Calculated properties

Crystal, Theory, Remark, Electronic reaction energy [eV], Reaction free energy with each gas at 1 bar (200 °C) [eV], Reaction free energy with each gas at 1 bar (300 °C) [eV], Reaction free energy with each gas at 1 bar (400 °C) [eV]
the reaction Al(CH3CH(CH2)CH3)3(g) + NiCp(NO)(g) → NiAl(s) + 4/5 CpH(g) + CH3CH(CH3)CH3(g) + 2 CH3C(CH2)CH3(g) + CO(g) + 3/5 H2(g) + 1/2 N2(g), r2SCAN+rVV10//rev-vdW-DF2, "this method missed its lab check, putting depositions too far uphill", -1.47, -4.59, -5.17, -5.75